According to r2SCAN, Pt on Li's site in ferroelectric LiTaO3 (R3c) has a d_NN(Pt–O) at q = +3 of 2.01 angstrom, a magnitude of the Pt displacement from its lattice site for defect charge +3 of 0.28 angstrom, a d_NN(Pt–O) at q = +1 of 2.04 angstrom, a magnitude of the Pt displacement from its lattice site for defect charge +1 of 0.26 angstrom, a d_NN(Pt–O) at q = -1 of 2.01 angstrom and a magnitude of the Pt displacement from its lattice site for defect charge -1 of 0.88 angstrom.